{"compound": "CdZnGeO4", "space_group": "Cm", "system": "neutral V(Cd) center (5-fold site), 28-atom supercell", "method": "DD-PBE0", "remark": "doubtful: the result may owe much to the strain of another method's geometry", "calculated max. energy gap near EF [eV]": 1.564, "calculated E_gap (HOMO-LUMO) [eV]": 0.703}
{"compound": "ordered Mg0.5Cd0.5Se", "space_group": "Cm", "system": "(010) facet, 10.6 Å slab", "method": "hybrid DFT (HSE06)", "E_vac − E_VBM [eV]": 6.54}